{"formula": "Ta₃Ni₄Si₄", "sg": "Immm", "case": "(015)-oriented surface, non-spin-polarized", "xc": "r2SCAN meta-GGA", "work function [eV]": 4.46}
{"formula": "Ti₄PbC₃", "sg": "P6₃/mmc", "case": "(0001)-oriented surface", "xc": "r2SCAN meta-GGA", "work function [eV]": 4.74}
{"formula": "Re₃Pt₄", "sg": "P6₃/m", "case": "(123̄0)-oriented surface", "xc": "r2SCAN meta-GGA", "work function [eV]": 4.81}
{"formula": "Ni2Sb", "sg": "P-3m1", "case": "(0001) surface, no spin", "xc": "r2SCAN meta-GGA", "work function [eV]": 4.49}
{"formula": "BaLaScOsSiO₃", "sg": "P4/nmm", "case": "(001)-oriented surface", "xc": "r2SCAN meta-GGA", "work function [eV]": 1.12}
{"formula": "A15 Mo3Pt", "sg": "Pm-3n", "case": "(221) surface", "xc": "r2SCAN meta-GGA", "work function [eV]": 4.35}
{"formula": "NiRu", "sg": "Pmmn", "case": "(011)-oriented surface", "xc": "r2SCAN meta-GGA", "work function [eV]": 4.92}
{"formula": "InSn2Bi", "sg": "Pmmn", "case": "(102) surface", "xc": "r²SCAN+rVV10", "work function [eV]": 4.12}
{"formula": "La₅Ge₃", "sg": "C2/m", "case": "(021)-oriented surface", "xc": "r2SCAN meta-GGA", "work function [eV]": 2.52}
{"formula": "YSi", "sg": "Fm3̄m", "case": "(311)-oriented surface", "xc": "r²SCAN+rVV10", "work function [eV]": 2.84}
{"formula": "SmCu2Si2", "sg": "I4/mmm", "case": "(112) surface", "xc": "r2SCAN meta-GGA", "work function [eV]": 4.29}
{"formula": "PtZn₃", "sg": "Pm3̄n", "case": "(211)-oriented surface", "xc": "r2SCAN meta-GGA", "work function [eV]": 4.29}